With r2SCAN meta-GGA, we obtain for Cu2YP2 (P4/nmm, No. 129) a mean density of states in a window of roughly ±0.4 eV centred on EF of 0.223 states/eV per atom.
Calculations on a Cr substitutional on Nb in Cr3Si-type PtNb3 (substituted fraction x = 1/24) with MS-PBEl yield a mean density of states in a window of roughly ±0.4 eV centred on EF of 1.018 states/eV per atom, a spin polarisation near the Fermi level of 3.00 %, a net μ_spin per cell of 3.256 Bohr magnetons and a largest local spin magnetic moment μ_spin of 2.766 Bohr magnetons.
With OFR2, we obtain for neutral antisite W on the Mo sublattice in MoWNbTa (F-43m, No. 216) (32 atoms/cell) a mean density of states in a window of roughly ±0.4 eV centred on EF of 0.759 states/eV per atom.
With r2SCAN-L, we obtain for Al3Ni2Y (P6/mmm, No. 191) a mean density of states in a window of roughly ±0.4 eV centred on EF of 0.460 states/eV per atom.
Calculations on Mg substituting for Cu in Cu2GeS3 (Imm2) (1 in 10) with r2SCAN+rVV10 yield a mean density of states in a window of roughly ±0.4 eV centred on EF of 0.120 states/eV per atom.
Calculations on a W substitutional on Mo in PdMoTi2 (P4/mmm, No. 123) (substituted fraction x = 1/8) with vdW-DF2 yield a mean density of states in a window of roughly ±0.4 eV centred on EF of 0.768 states/eV per atom.
With HSE06+D3(BJ), we obtain for an Au substitutional on Ta (site 1 of 2) in 4Hb-tantalum diselenide (P6_3/mmc, No. 194) (Au doping level: 6.25%) (remark: doubtful: the cells may differ in a second way, such as a distortion that only some of them made, so their differences needn't come from the stated change) a mean density of states in a window of roughly ±0.4 eV centred on EF of 0.402 states/eV per atom.
Calculations on MoTiSSe3 (P-6m2, No. 187) with rev-vdW-DF2 yield a mean density of states in a window of roughly ±0.4 eV centred on EF of 0.378 states/eV per atom.
Calculations on Re6V2Ta3Si (Cmmm, No. 65) with N12 yield a mean density of states in a window of roughly ±0.4 eV centred on EF of 0.450 states/eV per atom and a mixing energy relative to V5Re6Si and Ta5Re6Si in the Cmmm structure of 35.05 meV atom⁻¹.
With DFT (PBEsol), we obtain for Li substituting for Ce in CeFe2P2 (I4/mmm) (1 in 5) a mean density of states in a window of roughly ±0.4 eV centred on EF of 1.256 states/eV per atom.
With MGGAC, we obtain for Zn4Ag3LiPd4Ba4 (R3m, No. 160) a mean density of states in a window of roughly ±0.4 eV centred on EF of 0.440 states/eV per atom.
With r2SCAN+SOC, we obtain for Mo4TaTi (Cmmm, No. 65) a mean density of states in a window of roughly ±0.4 eV centred on EF of 0.620 states/eV per atom.
Calculations on a neutral N-on-P antisite in V4CP2N (P-3m1) (32-atom cell) with r2SCAN meta-GGA yield a mean density of states in a window of roughly ±0.4 eV centred on EF of 0.596 states/eV per atom.
With r2SCAN meta-GGA, we obtain for a Nb substitutional on Ta in TaZrSe2Te2 (P-3m1, No. 164) (Nb doping level: 8.33%) (remark: doubtful: the cells may differ in a second way, such as a distortion that only some of them made, so their differences needn't come from the stated change) a mean density of states in a window of roughly ±0.4 eV centred on EF of 0.369 states/eV per atom.
Calculations on a neutral Sn-site vacancy (next to 1 Ge and 3 Sn) in Sn5SiGe6 (P1, No. 1) (24 atoms/cell) with HSE06 hybrid DFT yield a mean density of states in a window of roughly ±0.4 eV centred on EF of 0.210 states/eV per atom.
Calculations on Ni3PtY2Si4 (P-4m2, No. 115) with HSE03 yield a mean density of states in a window of roughly ±0.4 eV centred on EF of 0.376 states/eV per atom.